Simulation summary

crystal & space group & system & method & remark & result \\
\hline
triclinic InSb$_2$Se(010) & P-1, triclinic & t$_{film}$ = 20.9 Å & LDA & - & calculated smallest direct gap 0.641 eV \\
tetragonal ScHf$_4$Rh$_5$(110) & P4/mmm, tetragonal & t$_{film}$ = 6.9 Å & LDA & - & density of states within about 0.2 eV of the Fermi level 0.658 states/eV per atom \\
monoclinic Tl$_2$Te$_3$(010) & C2/c, monoclinic & t$_{film}$ = 9.7 Å & MACE-MPA-0 (machine-learned potential) & - & surface energy 0.14 J/m² \\
NiHfAs2 & Pnma & (001) surface, 6.5 Å film & HSE06 & - & calculated band gap 0.00 eV \\
trigonal HfZrCN & P3m1, trigonal & point defect Ta$_\text{Hf}$ (next to 6 C), sublattice concentration 1/8 & r2SCAN+SOC & - & density of states within about 0.4 eV of the Fermi level 0.254 states/eV per atom \\
tetragonal SrAu$_2$Sn$_2$(100) & P4/nmm, tetragonal & t$_{film}$ = 7.0 Å & PBEsol & doubtful & density of states within about 0.2 eV of the Fermi level 0.516 states/eV per atom \\
rhombohedral KNaCa$_2$Br$_6$ & R3, rhombohedral & - & PBEsol & - & mean electronic relative permittivity 3.021; long-wavelength refractive index (mean over directions) 1.738; birefringence (extraordinary less ordinary index) 0.003 \\
IrRh$_2$In$_3$ & - & film, in (010) orientation,, ~13 Å thick ({110} of the parent cubic lattice), outermost In replaced by Zn & HISS+SOC & - & density of states within about 0.2 eV of the Fermi level 0.303 states/eV per atom \\
tetragonal ZrCuAl$_2$ & P4/mmm, tetragonal & - & LDA & - & density of states within about 0.4 eV of the Fermi level 0.406 states/eV per atom \\
Ta2W2S7Te & P3m1 & neutral S vacancy (site 5 of 7), 36-atom cell & PBEsol & - & density of states within about 0.4 eV of the Fermi level 0.322 states/eV per atom \\
orthorhombic Ca$_6$AgGa$_5$ & Cmmm, orthorhombic & point defect v$_\text{Ca}^{0}$ (next to 2 Ag and 6 Ga), 36-atom supercell, referenced to the pure elements & PET-OMAD-S (machine-learned potential) & - & formation energy 1.50 eV \\
Y4Ir3Cu & P4/mmm & - & PBEsol & - & density of states within about 0.4 eV of the Fermi level 0.515 states/eV per atom \\
rhombohedral TiIr$_2$RhAl$_4$ & R-3m, rhombohedral & - & r2SCAN & not the ground state & density of states within about 0.4 eV of the Fermi level 0.449 states/eV per atom; spin polarisation near the Fermi level 58.30 %; largest spin moment on one atom 1.179 μB \\
tetragonal MnCo$_3$Ga$_2$ & P4/mmm, tetragonal & - & PBEsol & - & density of states within about 0.4 eV of the Fermi level 0.675 states/eV per atom; spin polarisation near the Fermi level 43.86 %; largest spin moment on one atom 2.725 μB; magnetocrystalline anisotropy (positive for an easy axis) 0.021 meV/atom; magnetocrystalline anisotropy per volume (positive for an easy axis) 0.296 MJ/m³; orbital moment of the most magnetic element 0.012 μB \\
SrAcO2I & I4mm & Te substituting for I, 1 in 5 & MVS & - & net spin moment of the cell 1.002 μB; largest spin moment on one atom 0.403 μB \\
monoclinic NbMoSe$_4$ & C2/m, monoclinic & - & mBEEF & - & density of states within about 0.4 eV of the Fermi level 0.503 states/eV per atom \\
orthorhombic MgAg$_2$InF$_7$ & Imma, orthorhombic & point defect Al$_\text{In}$, sublattice concentration 1/4 & r2SCAN & - & lattice constant a 7.394 Å; lattice constant b 10.43 Å; lattice constant c 7.771 Å; mean distance from the doped site to its 6 nearest neighbours 1.816 Å; change in volume per atom -2.829 % \\
tetragonal Sc$_3$Pd$_{12}$Sb & P4/mmm, tetragonal & point defect v$_\text{Pd}^{0}$ (site 2 of 5), supercell size: 32 atoms & vdW-DF3-opt2 & - & density of states within about 0.4 eV of the Fermi level 0.503 states/eV per atom \\
GaB4P5 & Imm2 & neutral P vacancy (next to 2 B and 2 Ga), 30-atom cell & PBEsol & doubtful: the moment doesn't fit the electron count, so bands are partly filled on this k-mesh & net spin moment of the cell 0.541 μB; largest spin moment on one atom 0.089 μB \\
Sr2AuCu & P21/m & Na substituting for Sr (next to 3 Au and 4 Cu), 1 in 16 & r2SCAN & - & substitution energy 0.68 eV \\
AgSbTe2 & P-3m1 & - & r2SCAN & - & lattice constant a 4.296 Å; lattice constant c 21.23 Å \\
orthorhombic Ti$_2$NbVO$_8$ & Imm2, orthorhombic & - & r2SCAN & doubtful & calculated band gap 0.34 eV \\
cubic MgScRhZn & F-43m, cubic & - & HSE06 & - & calculated band gap 0.00 eV \\
orthorhombic ZnCd$_2$Te$_3$ & Cmc2$_1$, orthorhombic & - & PET-MAD-S 1.6 (machine-learned potential) & - & shear modulus (Hill average) 15.34 GPa; Young's modulus (Hill average) 40.89 GPa; highest zone-centre vibration of the computed cell 173.5 cm⁻¹; Poisson's ratio (Hill average) 0.333; longitudinal speed of sound in a polycrystal 3.283 km/s; transverse speed of sound in a polycrystal 1.643 km/s \\
In4PAsSb2 & I-42m & neutral As-on-Sb antisite, 32-atom cell & vdW-DF3-opt1 & - & calculated gap between filled and empty levels 0.000 eV \\
orthorhombic WSi$_2$C$_3$ & Imm2, orthorhombic & - & HLE17 & - & density of states within about 0.2 eV of the Fermi level 0.358 states/eV per atom \\
KBiS2 & P-3m1 & (10-10) surface, 10.5 Å film & r2SCAN & - & surface energy 0.34 J/m² \\
monoclinic Zr$_2$Ta$_3$Si$_4$(010) & P2$_1$/c, monoclinic & t$_{film}$ = 13.6 Å & r2SCAN & - & surface energy 2.64 J/m² \\
monoclinic HfVW$_2$O$_{10}$ & Cm, monoclinic & - & r2SCAN & - & net magnetic moment 0.05 μB per atom \\
trigonal U$_2$PN$_2$(10-11) & P-3m1, trigonal & t$_{film}$ = 11.6 Å & SevenNet-0 (machine-learned potential) & - & surface energy 1.64 J/m² \\
Ba2LaRuO6 & R-3 & Ti substituting for La, 1 in 4 & PBEsol & not the ground state & calculated gap between filled and empty levels 0.000 eV \\
rock-salt SrS & Fm-3m & (001) surface, 12.0 Å film & LDA & doubtful: it includes the strain energy of another functional's geometry & surface energy 0.53 J/m² \\